{"compound": "lateral Hf diffusion within the coincidence-lattice interface of Rh(111) on Ti-terminated TiN(111)", "system": "matched at 16:13 surface cells, rotated by 13.9°, TiN strained by -0.4% and -0.4%", "method": "RPBE", "remark": "the same calculation in r2SCAN missed its lab check; an idealized interface", "ΔE_sub of Hf relative to the most stable Hf state there [eV]": 0.00}
{"compound": "Hf diffusion within the Σ5 symmetric tilt grain boundary with (210) boundary plane and [001] tilt axis in fcc Cu", "method": "DFT (PBEsol)", "remark": "the same calculation in r2SCAN missed its lab check", "ΔE_sub of Hf relative to the most stable Hf state there [eV]": 0.33, "relative stability of the Hf_Cu–V_Cu pair (energy above the most stable Hf state there) [eV]": 0.00, "excess energy of interstitial or interstitialcy Hf over the most favorable Hf state there [eV]": 0.41}